Calculated properties

## CoSeO₃·H₂O (P2₁/c)
r2SCAN+U+rVV10 results
average Bader volume of Co: 9.3 Å3
average Bader volume of H: 1.7 Å3
average Bader volume of Se: 15.6 Å3
average Bader volume of O: 14.2 Å3